First-principles data

| compound | symmetry | system | theory | remark | result |
|---|---|---|---|---|---|
| β-Ga2O3 | C2/m | Li on Ga's site next to Ti on Ga's site, charge +2, spin 3/2, on the Ga site with 4 O at a mean 1.84 Å and the Ga site with 6 O at a mean 2.00 Å, about Cs symmetry, nucleus: Ga with 6 O at 1.93 to 2.06 Å, 4.4 Å from the atom with the most spin, mean of 2 alike | HSE06 | the ground state is unsure; the sign means little, as η is near 1 | quadrupole coupling eQVzz/h of ⁶⁹Ga 10.7 MHz; field-gradient asymmetry η 0.93 |
| hexagonal gallium nitride | - | vacancy-Cd pair (V_{N}–Cd_{Ga}), charge +1, spin 1/2, about Cs symmetry, nucleus: Ga with 4 N at 1.89 to 1.96 Å, 3.18 Å from the atom with the most spin | HSE06 | this charge is never the stable one; the sign means little, as η is near 1 | quadrupole coupling eQVzz/h of ⁶⁹Ga -13.8 MHz; field-gradient asymmetry η 0.98 |
| theta-alumina | - | Si-Ga pair (Si_{Al}–Ga_{Al}), charge 0, spin 1/2, on the Al site with 4 O at a mean 1.77 Å and the Al site with 4 O at a mean 1.77 Å, about C1 symmetry, nucleus: Ga with 4 O at 1.84 to 1.95 Å, part of the defect, 2.56 Å from the atom with the most spin | PBEsol on HSE06 geometries | this charge is never the stable one | quadrupole coupling eQVzz/h of ⁶⁹Ga 24.5 MHz; net spin on the atom (in its Voronoi cell) 0.221 electrons |
| IGZO (InGaZnO4) | P2/m, No. 10 | Zn-W pair (Zn_{Ga}–W_{In}), Ga and Zn ordered in rows, charge +1, spin 1/2, on the In site with 6 O at a mean 2.19 Å, about C1 symmetry, nucleus: Ga with 5 O at 1.84 to 2.12 Å, 3.63 Å from the atom with the most spin | PBEsol on HSE06 geometries | - | quadrupole coupling eQVzz/h of ⁶⁹Ga 26.2 MHz; net spin on the atom (in its Voronoi cell) 0.003 electrons |